Task: estimate the r²SCAN result for Sc3Sn [Pmmn].
Answer: mean atoms-in-molecules (AIM) basin volume for Sc 17.3 Å^3 and mean atoms-in-molecules (AIM) basin volume for Sn 39.1 Å^3

Q: What does r²SCAN+rVV10 give for RbSbCl₄ [#14]?
A: The volume per atom is 29 A^3/atom.

Task: estimate the r²SCAN+rVV10 result for InUS₄ [#10].
Answer: formation energy -1.1 eV atom⁻¹

Q: What does r²SCAN give for Ti₄CrIn₃ [#123] (remark: metallic, and in good metals electrons carry most of the heat)?
A: The Pugh's ductility index (B/G) is 2.05, the longitudinal wave speed c_L is 5.16 km/s, the transverse wave speed c_T is 2.81 km/s, the Debye sound velocity v_D is 3.13 km/s, the Debye temperature (Θ_D) is 357 K and the minimum lattice thermal conductivity κ_min is 0.88 W/m-K.

Task: estimate the r²SCAN+rVV10 result for CoAuTe4 [P2/m].
Answer: minimum cobalt–tellurium bond distance d_min 2.56 Å and minimum gold–tellurium bond distance d_min 2.70 Å

Task: estimate the r²SCAN result for SrPb [#63].
Answer: electric field gradient V_zz at Sr -1.84 ×10²¹ V/m², strontium electric field gradient (EFG) asymmetry parameter 0.43, Sr quadrupolar coupling constant C_Q (absolute value) 13.6 MHz, highest pure quadrupole resonance frequency of strontium 2.23 MHz, electric field gradient V_zz at Pb -47.6 ×10²¹ V/m² and lead electric field gradient (EFG) asymmetry parameter 0.36

Q: What does r²SCAN give for La₂MgVN [#123]?
A: The magnetic moment per atom is 0.0 Bohr magnetons per atom.

Task: estimate the r²SCAN result for WFeP₂ [#194].
Answer: Fe-projected spin moment magnitude from a calculation with spin-orbit coupling 1.79 μ_B

Task: estimate the r²SCAN result for Li₂EuYF₈ [#82].
Answer: electric field gradient V_zz at Y -3.01 ×10²¹ V/m² and yttrium electric field gradient (EFG) asymmetry parameter 0.00

Task: estimate the r²SCAN result for RbAcCuO₃ [#12].
Answer: magnetic moment per atom 0.0 Bohr magnetons per atom

Q: What does r²SCAN give for Mg2Co3Ge [P63/mmc]?
A: The volume per atom is 14 A^3/atom.

Task: estimate the r²SCAN result for Mg₂AgZnGa [#11].
Answer: elastic modulus c44 40.7 GPa, elastic modulus c55 19.2 GPa, elastic modulus c66 22.2 GPa, elastic modulus c15 -6.9 GPa, elastic modulus c25 -2.7 GPa and elastic modulus c35 13.2 GPa